Calculated properties

* SnV$_2$ in I4/mmm, #139: PBEsol ρ(300 K) 22.0 micro-ohm cm